DFT results

Formula  Symmetry  Method  Magnetization M [μ_B/atom]
SrZrN2  R-3m, #166  PBE  0.00